zinc oxide, diffusion of interstitial He, path: the lowest for long-range travel along one line, charge 0 | DFT (PBEsol) (remark: not checked against measurements) | lowest principal value of the saddle's elastic dipole less the ground state's orientation average (positive if it expands the crystal): -0.8 eV | middle principal value of the saddle's elastic dipole less the ground state's orientation average (positive if it expands the crystal): 3.0 eV | highest principal value of the saddle's elastic dipole less the ground state's orientation average (positive if it expands the crystal): 3.0 eV
β-silicon nitride, diffusion of interstitial Al, path: the lowest for long-range travel along one line, charge +3 | DFT (r2SCAN) (remark: not checked against measurements) | lowest principal value of the saddle's elastic dipole less the ground state's orientation average (positive if it expands the crystal): -0.6 eV | middle principal value of the saddle's elastic dipole less the ground state's orientation average (positive if it expands the crystal): 2.0 eV | highest principal value of the saddle's elastic dipole less the ground state's orientation average (positive if it expands the crystal): 2.0 eV
m-hafnium oxide, diffusion of interstitial Co, path: the lowest for long-range travel along one line, charge +2 | DFT (PBEsol) (remark: a change of spin could lower the barrier; a rival form or path lies close; the supercell may bias an open shell's anisotropy; not checked against measurements) | lowest principal value of the saddle's elastic dipole less the ground state's orientation average (positive if it expands the crystal): -0.6 eV | middle principal value of the saddle's elastic dipole less the ground state's orientation average (positive if it expands the crystal): 8.4 eV | highest principal value of the saddle's elastic dipole less the ground state's orientation average (positive if it expands the crystal): 16.2 eV
HfSiO4 (space group I41/amd), H migration by the interstitial mechanism, path: the lowest for long-range travel along one line, charge +1 | hybrid DFT (HSE06) (remark: not checked against measurements) | lowest principal value of the saddle's elastic dipole less the ground state's orientation average (positive if it expands the crystal): -1.5 eV | middle principal value of the saddle's elastic dipole less the ground state's orientation average (positive if it expands the crystal): -0.6 eV | highest principal value of the saddle's elastic dipole less the ground state's orientation average (positive if it expands the crystal): 2.0 eV
CuAu-type InGaAs2, diffusion of interstitial O, an ordered alloy, path: the lowest for long-range travel within one plane, charge 0 | hybrid DFT (HSE06) (remark: a rival form or path lies close; not checked against measurements) | lowest principal value of the saddle's elastic dipole less the ground state's orientation average (positive if it expands the crystal): -2.9 eV | middle principal value of the saddle's elastic dipole less the ground state's orientation average (positive if it expands the crystal): 1.1 eV | highest principal value of the saddle's elastic dipole less the ground state's orientation average (positive if it expands the crystal): 2.3 eV
IGZO (space group P2/m, No. 10), diffusion of interstitial Mg, with its cations ordered, path: the lowest for long-range travel along one line, charge +2 | DFT (r2SCAN) (remark: not checked against measurements) | lowest principal value of the saddle's elastic dipole less the ground state's orientation average (positive if it expands the crystal): -7.0 eV | middle principal value of the saddle's elastic dipole less the ground state's orientation average (positive if it expands the crystal): -0.5 eV | highest principal value of the saddle's elastic dipole less the ground state's orientation average (positive if it expands the crystal): 5.7 eV
silicon, Si-vacancy-assisted migration of Si-site N, path: the lowest for long-range travel, charge 0 | hybrid DFT (HSE06) (remark: the same calculation in r2SCAN missed its lab check) | lowest principal value of the saddle's elastic dipole less the ground state's orientation average (positive if it expands the crystal): -9.7 eV | middle principal value of the saddle's elastic dipole less the ground state's orientation average (positive if it expands the crystal): 9.9 eV | highest principal value of the saddle's elastic dipole less the ground state's orientation average (positive if it expands the crystal): 24.7 eV
gallium arsenide, diffusion of interstitial Al, path: the lowest for long-range travel, charge +1 | hybrid DFT (HSE06) (remark: a rival form or path lies close; the same calculation in r2SCAN missed its lab check) | lowest principal value of the saddle's elastic dipole less the ground state's orientation average (positive if it expands the crystal): -1.3 eV | middle principal value of the saddle's elastic dipole less the ground state's orientation average (positive if it expands the crystal): -1.3 eV | highest principal value of the saddle's elastic dipole less the ground state's orientation average (positive if it expands the crystal): 8.6 eV
low quartz (silica), diffusion of interstitial Li, path: the lowest for long-range travel along one line, charge +1 | DFT (PBEsol) (remark: not checked against measurements) | lowest principal value of the saddle's elastic dipole less the ground state's orientation average (positive if it expands the crystal): -1.0 eV | middle principal value of the saddle's elastic dipole less the ground state's orientation average (positive if it expands the crystal): -0.7 eV | highest principal value of the saddle's elastic dipole less the ground state's orientation average (positive if it expands the crystal): 1.2 eV
CaF2-type cobalt disilicide, Co-vacancy-assisted migration of Co-site Ti, path: the lowest for long-range travel | DFT (r2SCAN) (remark: not checked against measurements) | lowest principal value of the saddle's elastic dipole less the ground state's orientation average (positive if it expands the crystal): 1.0 eV | middle principal value of the saddle's elastic dipole less the ground state's orientation average (positive if it expands the crystal): 10.8 eV | highest principal value of the saddle's elastic dipole less the ground state's orientation average (positive if it expands the crystal): 15.3 eV
zinc-blende ZnS, diffusion of interstitial O, path: the lowest for long-range travel, charge 0 | DFT (PBEsol) (remark: not checked against measurements) | lowest principal value of the saddle's elastic dipole less the ground state's orientation average (positive if it expands the crystal): -1.4 eV | middle principal value of the saddle's elastic dipole less the ground state's orientation average (positive if it expands the crystal): -0.4 eV | highest principal value of the saddle's elastic dipole less the ground state's orientation average (positive if it expands the crystal): 2.0 eV
bixbyite indium oxide, In-vacancy-assisted migration of In-site Ga, path: the lowest for long-range travel, charge -3 | DFT (r2SCAN) (remark: a rival form or path lies close; not checked against measurements) | lowest principal value of the saddle's elastic dipole less the ground state's orientation average (positive if it expands the crystal): -9.0 eV | middle principal value of the saddle's elastic dipole less the ground state's orientation average (positive if it expands the crystal): 0.7 eV | highest principal value of the saddle's elastic dipole less the ground state's orientation average (positive if it expands the crystal): 7.6 eV
copper, Cu-vacancy-assisted migration of Cu-site Al, path: the lowest for long-range travel | DFT (PBEsol) (remark: a rival form or path lies close; this method missed its lab check) | lowest principal value of the saddle's elastic dipole less the ground state's orientation average (positive if it expands the crystal): -0.8 eV | middle principal value of the saddle's elastic dipole less the ground state's orientation average (positive if it expands the crystal): -0.2 eV | highest principal value of the saddle's elastic dipole less the ground state's orientation average (positive if it expands the crystal): 5.9 eV
gallium nitride, N-vacancy-assisted migration of N-site F, path: the lowest for long-range travel within one plane, charge +3 | DFT (r2SCAN) (remark: the pair may not be bound; a rival form or path lies close; not checked against measurements) | lowest principal value of the saddle's elastic dipole less the ground state's orientation average (positive if it expands the crystal): 0.0 eV | middle principal value of the saddle's elastic dipole less the ground state's orientation average (positive if it expands the crystal): 4.7 eV | highest principal value of the saddle's elastic dipole less the ground state's orientation average (positive if it expands the crystal): 12.5 eV
HZO (space group Pc, No. 7), diffusion of interstitial Ca, an ordered alloy, path: the lowest for long-range travel along one line, charge +2 | DFT (PBEsol) (remark: depends on the cell's size; a rival form or path lies close; not checked against measurements) | lowest principal value of the saddle's elastic dipole less the ground state's orientation average (positive if it expands the crystal): -3.4 eV | middle principal value of the saddle's elastic dipole less the ground state's orientation average (positive if it expands the crystal): 0.0 eV | highest principal value of the saddle's elastic dipole less the ground state's orientation average (positive if it expands the crystal): 14.9 eV
β-gallium oxide, O-vacancy-assisted migration of O-site N, path: the lowest for long-range travel along one line, charge +1 | hybrid DFT (HSE06) (remark: a rival form or path lies close; not checked against measurements) | lowest principal value of the saddle's elastic dipole less the ground state's orientation average (positive if it expands the crystal): -4.7 eV | middle principal value of the saddle's elastic dipole less the ground state's orientation average (positive if it expands the crystal): -0.5 eV | highest principal value of the saddle's elastic dipole less the ground state's orientation average (positive if it expands the crystal): 3.9 eV